Computed values

Compound	Case	Theory	Remark	Binding energy (positive if bound) relative to 3 separate atoms of interstitial H 8.3 Å into the Si0.75Ge0.25 (Fermi level at the CBM of Si0.75Ge0.25) [eV]
V_SiH_3 complex near the SiO$_{2}$/Si$_{0.75}$Ge$_{0.25}$(001) interface with the Si$_{0.75}$Ge$_{0.25}$ strained to Si	3.5 Å deep in Si$_{0.75}$Ge$_{0.25}$, measured from interface 1	HSE06	one site in one model; a nearby site is lower; a lower state of another sort isn't counted; not checked against measurements	5.24